Computed values

Crystal; Space group; Case; Functional; Remark; Result; lab value
LaCr2Si2; I4/mmm, No. 139; -; r2SCAN+SOC; not the ground state; calculated bandgap 0.00 eV; -
BeNi2Si; P4/mmm, No. 123; -; HSE12s; -; lowest zone-center optical phonon frequency (negative if imaginary) 145.8 cm-1; -
PbZn4S3Se2; Imm2, No. 44; -; HSE; doubtful; conduction-band effective mass 0.79 mₑ; -
UPtGa5; P4/mmm; -; MS0; doubtful; net magnetization 0.10 Bohr magnetons per atom; -
BaSrNi2Sn2; Cm, No. 8; +1.5% (001) biaxial strain; r²SCAN; -; "lattice parameter a 12.67 angstrom; cell length b 4.484 angstrom; lattice constant c 5.823 angstrom; volumetric mass density 5.947 g/cc; average nearest-neighbor distance 2.669 angstrom; εzz (z normal to the (001) plane) -1.249 %"; -
CuAgSn6; R-3, No. 148; -; GGA-PBEsol; -; atomic volume 23.9 Å^3/atom; -
HfMo5; Cmmm, No. 65; -; GGA-PBEsol; -; incompressibility 243 GPa; -
CdGa4Bi4Se; R3m, No. 160; 6 GPa; r²SCAN; -; volume change -10.16 %; -
PtCo2Ni2Si10; R3m, No. 160; -; revTPSS; doubtful: it includes the strain energy of another functional's geometry; enthalpy of formation -0.49 eV per atom; -
SrAg2Te2; P-3m1, No. 164; -; GGA-PBEsol; -; calculated direct gap Eg,dir 0.820 eV; -
KAgPtF6; P312, No. 149; -; GGA-PBEsol; doubtful; conduction-band effective mass 5.13 mₑ; -
Pb2CdS3; I4/mmm, No. 139; -; AM05; -; calculated direct gap Eg,dir 0.963 eV; -
URuGa; P-62m, No. 189; under uniaxial strain of +0.75% in the [0001] direction; GGA-PBEsol; -; net magnetization 0.48 Bohr magnetons per atom; -
Ca2HfTi3Ir4; C222, No. 21; -; OFR2; doubtful: it includes the strain energy of another functional's geometry; enthalpy of formation -0.76 eV per atom; -
YCu2AlGa; I4mm; at 20 GPa; vdW-DF2; -; DOS within ~0.2 eV of EF 0.499 states/eV per atom; -
ZrTaSTe3; P3m1; -; LDA; doubtful: it includes the strain energy of another functional's geometry; enthalpy of formation -0.74 eV per atom; -
HfPd2O6; P-31m, No. 162; -; LDA; -; conduction-band effective mass 0.56 mₑ; -
NiAuCo3In; P-6m2, No. 187; -; HSE; -; calculated bandgap 0.00 eV; -
NiPS3; C2/m, No. 12; ε = +3% along [100], all other strain components zero; LDA; doubtful: the gap is so narrow that the bands may be inverted; conduction-band effective mass 1.25 mₑ; -
TiTaRe2Mo2; Imm2, No. 44; 10 GPa; MS-PBEl; -; DOS within ~0.2 eV of EF 1.042 states/eV per atom; -
CuAu-ordered CuInS2; P-4m2, No. 115; -; MGGAC; -; "lowest photon energy hν with α ≥ 10 μm⁻¹ 2.257 eV; 589 nm reflectivity 23.08 %; RI at 589 nm 2.799; k (589 nm) 0.350; RI at 193 nm 2.419; k (193 nm) 1.552"; CuInS2 (chalcopyrite, I-42d): refractive index = 2.6
KRuO3; P21/m; -; SevenNet-0 (machine-learned potential); -; atomic volume 14.9 Å^3/atom; -
AlGaS2; Cm, No. 8; -; mBJ; doubtful; conduction-band effective mass 0.59 mₑ; -
TaW4MoN6; P-6m2, No. 187; +3% (11-20) biaxial strain; r²SCAN; doubtful; strain-induced change in total energy 41.32 meV atom⁻¹; -
Ca3MgO; Pm-3m, No. 221; -; GGA-PBEsol; -; lowest zone-center optical phonon frequency (negative if imaginary) 152.6 cm-1; -
Nb5W4Co; P4/mmm; -3% biaxial strain in the (100) plane; HSE; "not the ground state; doubtful"; calculated bandgap 0.00 eV; -
Fe8Ag; I4/mmm, No. 139; -1.2% (001) biaxial strain; EAM (force field); -; "strain-induced change in total energy 2.146 meV atom⁻¹; average of the two in-plane principal stresses (tension taken as positive) -2.303 GPa"; -
paramontroseite VO2; Pnma, No. 62; under uniaxial strain of -1% in the [001] direction; PBEsol+DMFT; -; calculated bandgap 0.00 eV; unstrained VO2 (monoclinic): band gap = 0.6 eV (semiconducting phase, approximate value)
Ta2WVTe8; P3m1; -; r2SCAN+rVV10; -; "lattice parameter a 3.637 angstrom; lattice constant c 28.16 angstrom; volumetric mass density 8.329 g/cc; average nearest-neighbor distance 2.759 angstrom; shortest V–neighbor distance in the first coordination shell 2.718 angstrom; largest V–ligand distance in the first coordination shell 2.718 angstrom"; -
Ni2In; Cmcm, No. 63; under uniaxial strain of -1.5% in the [100] direction; MS2; -; DOS within ~0.2 eV of EF 0.744 states/eV per atom; -
Zn2SSe; Pm; -; Stillinger-Weber (force field); -; atomic volume 21.4 Å^3/atom; -
cubic CsPbBr3; Pm-3m, No. 221; -; GLLB-SC; -; conduction-band effective mass 0.25 mₑ; -